{"formula": "copper", "sg": "Fm-3m", "case": "substitutional Mn-P pair (both on Cu sites), separated by 4.41 Å, their lattice sites by 4.37 Å, 2 host atoms adjacent to both, 108-site supercell", "xc": "r2SCAN", "d_min(P-Cu) [Å]": 2.52, "P off-site displacement [Å]": 0.02}
{"formula": "a-InGaZnO4 (6.9 OH/nm²)", "case": "C atom (in C2H7GaNO; bonded to 3 H and N; one of 2 alike) of the adsorbed product of the step O-Ga(NMe2)2* + H2O → O-Ga(NMe2)(OH)* + HNMe2 (earlier: Ga(NMe2)3 monomer binds at O-H and loses NMe2 as HNMe2), at a coverage of 0.86/nm²", "xc": "r²SCAN+rVV10", "remark": "one small patch, and a learned potential made the glass; the surface is metastable, as it has a lower form; the product may have lower forms", "d_min(C–H) [Å]": 1.09, "length of the longest carbon–hydrogen bond [Å]": 1.10, "C–N bond length [Å]": 1.47, "height h above the top non-H atom of the adsorbate-free slab [Å]": 1.6}
{"formula": "quartz-type germanium dioxide", "case": "F(O)-Y(Ge), charge -1, spin 1/2, about C1 symmetry, nucleus: Ge with 3 O at 1.77 to 1.79 Å, with the most spin", "xc": "r²SCAN on HSE06 geometries", "remark": "this charge is never the stable one; the isotropic part lacks core polarization", "⁷³Ge Fermi contact hyperfine interaction [MHz]": -625, "⁷³Ge axial hyperfine parameter b (defined by A∥ = a + 2b) [MHz]": -16.7}
{"formula": "an O vacancy near the interface of SiO2 on Si(001) (model 2)", "case": "1.4 Å into the Si from interface 1, total charge 0, reaction: Si-Si + H2S → Si-SH + H-Si", "xc": "r²SCAN + transition-state theory with a kT/h prefactor", "remark": "one path at one site in one model; may include a change elsewhere in the stack; not checked against measurements", "base-10 logarithm of the zero-point-corrected forward rate in s⁻¹ at 125 °C": 0.4, "base-10 logarithm of the zero-point-corrected forward rate in s⁻¹ at 400 °C": 5.8, "common logarithm of the zero-point-corrected back-reaction rate in s⁻¹ at 125 °C": -6.8, "common logarithm of the zero-point-corrected back-reaction rate in s⁻¹ at 400 °C": 1.5}
{"formula": "Y-substituted AlN in the layered hexagonal phase, kept flat, with Y at 33.3% cation-site occupancy", "case": "epitaxially strained to the (0001) plane of the wurtzite phase at -2% biaxial strain, single Al32Y16N48 SQS", "xc": "r²SCAN+rVV10", "remark": "not checked against measurements", "lattice constant a [Å]": 3.279, "lattice parameter c [Å]": 5.190}
{"formula": "alpha-alumina", "sg": "R-3c", "case": "Cl(O)-Si(Al), charge +1, spin 1/2, about C1 symmetry, nucleus: O with 1 Si at 1.68 Å and 3 Al at 1.88 to 2.12 Å, 1.68 Å from the atom with the most spin", "xc": "DD-PBE0 on HSE06 geometries", "remark": "this charge is never the stable one", "¹⁷O isotropic hyperfine coupling constant [MHz]": -93.1, "axial component of the ¹⁷O hyperfine tensor, (A∥ − A_iso)/2 [MHz]": -8.65, "e²qQ/h for ¹⁷O [MHz]": -2.84, "Voronoi atomic spin population ρ [electrons]": 0.055}
{"formula": "alpha-MoO3", "sg": "Pnma", "case": "interstitial W", "xc": "r²SCAN+rVV10", "remark": "the spin is unsure; a lower state may be missing", "N_unpaired (q = +6)": 0.0, "N_unpaired (q = +5)": 1, "N_unpaired (q = +4)": 0.0, "N_unpaired (q = +3)": 1, "N_unpaired (q = +1)": 3, "N_unpaired (q = 0)": 0.0}
{"formula": "silicon monovacancy near the interface of HfSiO4 with the (001) face of silicon", "case": "interface 1 (upper (001) face of Si, against HfSiO4), 1.8 Å into the Si, site coordinated by 4 Si, E_F at VBM of Si, Si reference", "xc": "HSE06", "remark": "one site in one model; the defect moves or rebonds away from this site; not converged with the cell's size; not checked against measurements", "formation energy of the -2 charge state [eV]": 4.71}
{"formula": "polar orthorhombic hafnium oxide", "sg": "Pca21", "case": "Al(Hf)-H(i), charge +1, spin 1/2, about C1 symmetry, nucleus: Hf with 7 O at 2.05 to 2.26 Å, 2.13 Å from the atom with the most spin", "xc": "HSE06", "remark": "a lower, rearranged state exists; the electron may be partly the host's own", "Voronoi atomic spin population ρ [electrons]": -0.008, "d-projected spin magnetization within the atom's PAW sphere [electrons]": -0.008}
{"formula": "a free-standing (11-20) film of 8 cation layers cut from hexagonal (P-3m1) La2O3", "case": "indexed on a 3.9 × 3.9 × 6.1 Å cell, with 2 H2O taken up on each face per 41 Å² cell", "xc": "one-shot HSE06 on r²SCAN+rVV10 orbitals and geometries", "remark": "the same calculation in r2SCAN+rVV10 missed its lab check", "surface energy σ (mean of both faces, relative to the crystal and free H2O at 0 K) [J m⁻²]": -0.09, "binding energy per adsorbed H2O relative to the pristine film (negative for favorable binding) [eV]": -1.458}
{"formula": "ferroelectric o-phase (Pca21) Hf0.5Zr0.5O2 (001) layer between two grounded W (110) contacts", "case": "8 cation planes thick, ordered alloy, bcc W strained to fit the film, abrupt single-domain model, polarization counted from cubic fluorite, with Sr in place of all the outermost cations and 1 O removed for each outermost cation at its top interface", "xc": "RPBE on r²SCAN+rVV10 geometries", "remark": "not checked against measurements", "interface-averaged electron Schottky barrier in the up-polarized state minus that in the down-polarized state [eV]": 0.65}
{"formula": "free-standing (001) slab of monoclinic (P21/c) Hf0.5Zr0.5O2 with 6 cation layers", "case": "Hf/Zr alternating planes, 2×1 cell, bare surfaces, 1 Ca_Hf and 1 V_O per 53 Å² cell, dopants in the central layers", "xc": "LDA on r²SCAN+rVV10 geometries", "remark": "not checked against measurements", "solution energy per calcium atom from rock-salt CaO, releasing monoclinic HfO2 [eV per Ca]": 1.018}
{"formula": "amorphous Ga-Zn oxide (Ga:Zn = 1:1)", "case": "Ga atom (bonded to 4 O; 3.07 Å from the defect) at interstitial H (charge -1; as a hydroxyl; nearest metals Zn at 2.2 Å, Zn at 2.4 Å, Ga at 2.5 Å, Ga at 3.0 Å and Ga at 3.0 Å)", "xc": "LAK on r²SCAN geometries", "remark": "such values missed their lab check; a learned potential made the glass; metals trap two of the electrons; includes a lasting rearrangement of the glass", "⁷¹Ga quadrupolar coupling constant C_Q [MHz]": -5.1}
{"formula": "non-crystalline In–Ga–Zn oxide with [In]:[Ga]:[Zn] = 5:1:3", "case": "O atom (bonded to 2 In, 1 Ga and 1 Zn; 3.11 Å from the defect) at an O vacancy with one H 3.0 Å away (charge -1; as H on metal; the missing O was bonded to 1 Ga and 2 Zn; the metals nearest to the vacant site are Ga at 1.6 Å, Zn at 1.7 Å, Zn at 2.0 Å, Zn at 3.0 Å and Zn at 3.2 Å)", "xc": "r2SCAN", "remark": "not checked against measurements; a learned potential made the glass; it may ionize in a larger cell; metals trap two of the electrons, and in HSE06 such forms are almost never as stable as charge +1; without the cell's charged background, about 0.2 eV higher per unit of positive charge; with the core hole its sign may differ", "O 1s binding energy shift in the initial-state approximation, relative to the O mean in the pristine film [eV]": 0.64, "initial-state O 1s core-level binding energy shift relative to the same atom in the defect-free structure [eV]": -0.15}
{"formula": "OsAl", "sg": "Pm-3m", "case": "vacancy-mediated In diffusion, occupying the Al lattice site, associated with a missing Al atom", "xc": "r2SCAN", "remark": "in the lowest pair an atom of Os has filled the Al vacancy and left its own site empty", "net atomic charge of In from Bader analysis, lowest-energy state [e]": 0.59, "magnetic moment of the indium atom in the minimum-energy configuration [Bohr magnetons]": 0, "relaxation volume Ω_rel of the lowest-energy state [Å3]": 5.2, "minimum In-Os distance in the ground state [Å]": 2.64, "minimum In-Al distance in the ground state [Å]": 2.90}
{"formula": "Ge(110) surface with each topmost Ge atom bonded to one H atom", "case": "etch step (*Ge)(*GeH)2GeF + HF(g) + NH3(g) → (*GeH)2GeF2 + *GeH + NH3(g) (HF breaking the Ge-Ge back bond, with NH3 as the proton's relay), 1.36 nm² surface cell", "xc": "HSE06-D3(BJ)//r²SCAN+rVV10", "remark": "r2SCAN+rVV10 missed its lab check on barriers; a higher saddle may lie on the way; a lower path may exist; the saddle covers only a later part of the step; the saddle covers only part of the step", "ΔE‡_rev (adsorbed products → TS) [eV]": 0.92}
{"formula": "the reaction Si2H6* + Br* → SiH3SiH2* + HBr* on Si-terminated HfSi(210) (axes b < c < a)", "xc": "rev-vdW-DF2", "length of the breaking Si-H bond in the transition state [Å]": 2.19, "forming H-Br bond distance at the TS [Å]": 1.62, "rigid-slab imaginary frequency at the first-order saddle point, given as a positive number [cm⁻¹]": 595, "net Bader charge of the adsorbate at the transition state [e]": -1.09, "change in forward activation energy on including zero-point energy [eV]": -0.14}
{"formula": "perovskite SrTiO3 with 1 Sr replaced by Pb in a supercell of 8 formula units", "case": "stress-free, space group R3, pseudocubic axes a ≤ b ≤ c", "xc": "PBEsol", "remark": "the same calculation in PBEsol on the r2SCAN+rVV10 structure missed its lab check", "ε_∞ along a": 6.26, "clamped-ion permittivity along the b axis": 6.26, "c-axis electronic dielectric constant": 6.26}
{"formula": "4H-SiC", "sg": "P63mc", "case": "As on Si's site next to Ti on Si's site, in its lowest form at each charge", "xc": "HSE06", "remark": "the pair may not be bound; not checked against measurements", "ΔE_form at ε_vol = -1.5% (hydrostatic), q = +1, E_F at VBM [meV]": 156, "ΔE_form at ε_vol = +1.5% (hydrostatic), q = +1, E_F at VBM [meV]": -151, "ΔE_form (-2% biaxial strain, (001) plane, q = +1, E_F at VBM) [meV]": 506, "ΔE_form (+2% biaxial strain, (001) plane, q = +1, E_F at VBM) [meV]": -354, "change in defect formation energy at -1% strain under uniaxial stress along [100] for charge state +1, most favorable orientation, Fermi level at the VBM [meV]": 151, "change in defect formation energy at +1% strain under uniaxial stress along [100] for charge state +1, most favorable orientation, Fermi level at the VBM [meV]": -54}
{"formula": "hydroxylated TiO2 (anatase) (001), 4.7 terminal OH/nm^2", "case": "reaction O-H* + ZrCl4 → O-ZrCl3* + HCl (first ligand exchange), 1.28 nm² surface cell", "xc": "HSE06-D3(BJ)//r²SCAN+rVV10", "remark": "r2SCAN+rVV10 missed its lab check on barriers", "forward reaction barrier from the adsorbed state [eV]": 0.76, "transition state energy with respect to the isolated reactants [eV]": -0.78, "ΔE‡_overall, largest rise from any state to a subsequent one, desorption step included [eV]": 1.19}
{"formula": "outward migration of boron at Ru(10-11)", "case": "1.5 × 10¹⁴ B atoms/cm², migration from the most favorable site 2.15–4.3 Å deep to the most favorable one no deeper than 2.15 Å", "xc": "rev-vdW-DF2 + harmonic transition-state theory", "remark": "not checked against measurements", "rate constant at 200 °C expressed as log₁₀(k/s⁻¹)": -4.3, "rate constant at 300 °C expressed as log₁₀(k/s⁻¹)": -1.3, "rate constant at 400 °C expressed as log₁₀(k/s⁻¹)": 0.9}
{"formula": "scission of the Si–O bond in the borosilicate glass model cluster Si(OH)3-OB(OH)2 by aqueous H2F3⁻", "case": "3 additional explicit water molecules, 1 M etchant, associative mechanism", "xc": "ωB97M-V/SMD//B3LYP-D4", "remark": "this method missed its lab check", "electronic energy of the reactant complex relative to the isolated reactants [kJ mol⁻¹]": -66.6, "electronic energy of the Si–F bond-forming first transition state with respect to the separated reactants [kJ mol⁻¹]": -39.9, "E_elec rel. to isolated reactants (INT, adduct) [kJ mol⁻¹]": -54.4, "ΔE_el(TS2, Si–O cleavage + 2 H transfers) vs. separated reactants [kJ mol⁻¹]": -42.1, "product complex (PC) electronic energy relative to infinitely separated reactants [kJ mol⁻¹]": -89.1}
{"formula": "gas-phase dissociative ionization e⁻ + Fe(C2Me2)(CO)4 → Fe(CO)4 + MeC≡CMe⁺ + 2 e⁻", "case": "C2Me2: 2-butyne", "xc": "r²SCAN-D4//ωB97X-D3(BJ)", "remark": "not checked against measurements; the double hybrid and the other functionals disagree; a ground state's spin is unsure", "thermodynamic threshold energy at 0 K [eV]": 10.25}
{"formula": "scandium trialuminide", "sg": "Pm-3m", "case": "L1_2 structure, equibiaxial tension in the (100) plane with equal in-plane strains, free along the normal", "xc": "r2SCAN", "remark": "past the first instability in r2SCAN", "stiffness of the softest long-wavelength acoustic mode at 10% biaxial strain [GPa]": -22.6}
{"formula": "amorphous AlOF model", "case": "ligand transfer F* + AlH(CH3)2 → H* + AlF(CH3)2, which hands H to a top Al atom (originally bonded to 4 F and 2 O), 1.39 nm² surface cell", "xc": "ωB97M-V//r²SCAN+rVV10", "remark": "r2SCAN+rVV10 missed its lab check on barriers; a higher saddle may lie on the way; a lower path may exist; a more strongly bound state lies off this path; one site of one small amorphous model; the barrier may be largely the molecule's release from another site; the ligand ends on another atom; the saddle may be that of another motion; the starting site has a lower form", "max_(i<j) (E_j − E_i) along the reaction path, including desorption [eV]": 2.06}
{"formula": "Ga2O3 with an amorphous structure", "case": "O atom (bonded to 3 Ga at 1.80 to 2.13 Å), non-defective cell, melt-quench realization 8", "xc": "r2SCAN", "remark": "such values missed their lab check; a learned potential made the glass; the sign means little, as η is near 1", "¹⁷O C_Q [MHz]": 5.17, "quadrupolar asymmetry": 0.93}
{"formula": "the second transition state in the aqueous cleavage of the Si-H bond of Si-H at a corner of a ten-atom cage cut from silicon and capped with H, as on a (111) face (a cluster model of silicon) by NH2O⁻", "case": "3 further explicit waters, etchant at 1 mol/L, associative path; at this point: Si-H breaks", "xc": "ωB97M-V/SMD//B3LYP-D4", "Wiberg index of the scissile Si–H bond to the leaving group": 0.10, "IAO charge on the central Si atom [e]": 0.50, "q_IAO(leaving H) [e]": -0.56}
{"formula": "beta-silicon nitride", "case": "P(i), 1×10²⁰ defects per cm³ in the +2 charge state, 1 unpaired spin each, without phonon-carrier scattering, isotropic average", "xc": "HSE06 (partly with r²SCAN force constants) + T-matrix and Boltzmann transport", "remark": "the same calculation in r2SCAN missed its lab check on dopants that give free carriers; the defect's scattering is probably a little low; leaves out scattering by the defect's spin or reorientation; this method makes the pure crystal's conductivity far too high", "lattice thermal conductivity κ_L at 200 K [W m-1 K-1]": 146, "lattice thermal conductivity κ_L at 400 K [W m-1 K-1]": 79.5, "lattice thermal conductivity κ_L at 600 K [W m-1 K-1]": 55.7}
{"formula": "H loss from N(CH3)2* to give CH3NCH2* and H* on the Si-terminated (10-12) facet of NbSi2 already carrying 5.9 N adatoms per nm²", "case": "surface cell area 1.53 nm²", "xc": "rev-vdW-DF2", "remark": "not checked against measurements; the surface itself rearranges; the layer rearranges into a lower form than its reference; the layer has a lower arrangement that the search missed", "energy change of the surface reaction, each species adsorbed on its own [eV]": 0.07}
{"formula": "tungsten at the Σ3 (111) coherent twin boundary with a [1-10] tilt axis in fcc iridium", "case": "substituted for Ir, areal solute concentration 1.3 atoms/nm²", "xc": "r2SCAN", "closest W-Ir approach [Å]": 2.70, "W solute Bader net charge [e]": 1.37, "normal expansion relative to the clean grain boundary [Å]": 0.01}
{"formula": "SiO2 on pseudomorphic Si0.75Ge0.25(110) with the in-plane lattice constant of Si", "case": "Si dangling bond (backed by three Si, a centre of the Pb family) near the interface, 0.9 Å into the Si0.75Ge0.25 from interface 1, total charge 0, reaction: Si-H + HF → Si-F + H2", "xc": "r²SCAN+rVV10 + transition-state theory with a kT/h prefactor", "remark": "one path at one site in one model; not checked against measurements", "base-10 logarithm of the zero-point-corrected forward rate in s⁻¹ at 125 °C": -6.1, "base-10 logarithm of the zero-point-corrected forward rate in s⁻¹ at 400 °C": 1.9, "common logarithm of the zero-point-corrected back-reaction rate in s⁻¹ at 125 °C": -14.3, "common logarithm of the zero-point-corrected back-reaction rate in s⁻¹ at 400 °C": -2.9}
{"formula": "the first intermediate in the aqueous cleavage of the Si-P bond of SiF3-PH2 (a cluster model of phosphorus-doped silicon) by OH⁻", "case": "3 further explicit waters, etchant at 1 mol/L, associative path; at this point: adduct", "xc": "B3LYP-D4/C-PCM", "r(Si–P_leaving) [Å]": 2.275, "new-bond length d(Si–O) [Å]": 1.669, "new bond–leaving group bond angle [°]": 126}